CsNaPbF6 (space group P312, #149) | r2SCAN+rVV10 | electron effective mass m*: 1.18 mₑ
AgAl4 (space group R-3m) | optPBE-vdW | D(E) averaged from about 0.2 eV below to about 0.2 eV above EF: 0.366 states/eV per atom
α-SrSiO3 (space group C2/c), -1.6% biaxial strain in the (100) plane | DFT (PBEsol) | strain energy: 3.800 meV atom⁻¹ | mean in-plane stress σ∥ (positive = tensile): -2.628 GPa
ZnZrO3 (space group Pnma, #62) | DFT-LDA (remark: doubtful: it includes the strain energy of another functional's geometry) | formation enthalpy: -2.87 eV per atom
MnFe2Pd3 (space group P4/mmm, #123) | DFT (PBEsol) (remark: not the ground state) | c13: 150.0 GPa | c33: 266.1 GPa | c44: 105.6 GPa | largest atomic spin magnetic moment: 3.733 μB | isotropic Poisson ratio (VRH): 0.307 | polycrystalline longitudinal sound velocity: 5.379 km s⁻¹
wurtzite BeSe (space group P6_3mc, #186) | GW (G₀W₀@r2SCAN) | computed band gap Eg: 4.57 eV; vs lab value: BeSe (F-43m): band gap 4.2 eV
tetragonal SiS2 (space group I-42d), -1.5% uniaxial strain along [001] | DFT (PBEsol) | strain energy: 0.298 meV atom⁻¹ | stress along the uniaxial loading direction (positive for tension): -0.309 GPa
ZrRuIrSi2 (space group I-4m2), on the lattice of ZrRuCoSi2 | r2SCAN meta-GGA | phonon contribution to the basal-plane electrical resistivity at room temperature: 22.72 uOhm cm | c-axis ρe-ph at room temperature: 10.30 uOhm cm | λ: 0.381 | electronic mean free path ℓ at room temperature: 8.009 nm